Simulation summary

1. GaSb (I-4m2): LDA (remark: doubtful: it includes the strain energy of another functional's geometry) enthalpy of formation 0.0 eV atom⁻¹ [experiment: GaSb (F-43m): formation enthalpy -43.9 kJ/mol (298 K)]
2. (100)-oriented SnGeO4 surface (Pmmm), 7.6 Å film: BEEF-vdW (remark: doubtful: it includes the strain energy of another functional's geometry) surface energy γ 1.6 J/m^2
3. Hf2Ge (I4/mcm), Cu dopant on a Ge site (Cu_Ge), 1 in 8: r2SCAN lattice constant a 6.603 Å, unit cell dimension c 5.270 Å, average distance from the impurity site to the 10 nearest atoms 2.764 Å, ΔV_atom/V_atom -0.241 %
4. Mo2ReSSe5 (Cm), sheet, 1 layer: BEEF-vdW (remark: doubtful: the average over energy may be far from the value at the Fermi level itself, and can even change the other way) D(E) averaged from about 0.2 eV below to about 0.2 eV above E_F 0.621 states/eV per atom
5. (110)-oriented anatase-type ZrO2 surface, 4.2 Å film: PBEsol surface energy γ 1.8 J/m^2 [experiment: ZrO2 (monoclinic, P21/c): mean surface energy 2.9 J/m² (surface enthalpy, hydrated surface, averaged over facets, calorimetry on nanoparticles)]
6. Y2Sb, (001) film, about 8 Å thick, with Sc for the outermost Y: LDA+U D(E) averaged from about 0.2 eV below to about 0.2 eV above E_F 1.029 states/eV per atom
7. wurtz-stannite MgCu2SiSe4, W dopant on a Si site (W_Si), 25% W: PBEsol calculated electronic gap between occupied and empty levels 0.323 eV
8. (10-10)-oriented Mg3Sc3Pd2Au surface (P-62m), 12.4 Å film: PBEsol D(E) averaged from about 0.2 eV below to about 0.2 eV above E_F 0.877 states/eV per atom
9. MnCoNi2 (I4/mmm), (100) surface, 6.9 Å film: LDA work function 4.5 eV
10. (001)-oriented LaIrIn2 surface (Cmcm), 4.1 Å film: r2SCAN average nearest-neighbor distance 2.735 Å, z_max − z_min of the slab's atomic positions 3.153 Å, shortest nearest-neighbor distance 2.696 Å
11. TaNbC (P3m1), vanadium dopant on a Nb site, 16.7% V: LAK D(E) averaged from about 0.4 eV below to about 0.4 eV above E_F 0.291 states/eV per atom
12. purple gold (AuAl2), vanadium dopant on an Au site, 1 in 8: LDA (remark: doubtful: it includes the strain energy of another functional's geometry) substitutional energy 3.2 eV